| Compound | Case | Theory | Remark | Core-level Hf 4f7/2 binding-energy shift (relative to Hf bonded to 4 Br in gaseous HfBr4) [eV] | Initial-state part of the Hf 4f7/2 shift (relative to Hf bonded to 4 Br in gaseous HfBr4) [eV] | Final-state (screening) part of the Hf 4f7/2 shift (relative to Hf bonded to 4 Br in gaseous HfBr4) [eV] |
|---|---|---|---|---|---|---|
| hydroxylated monoclinic HfO2(-111) surface (2.3 terminal OH/nm², 2.3 bridging OH/nm²) | Hf atom (in Br3Hf; bonded to 3 Br, and to 3 O of the surface) of reacted HfBr4 (split into Br3Hf (on Hf and O) and Br (on Hf)), surface concentration Γ = 0.76 nm⁻² | r2SCAN ΔSCF on r2SCAN+rVV10 geometries | not checked against measurements; other products may be lower; less sure for a transition metal in a compound | -1.70 | -0.75 | -0.95 |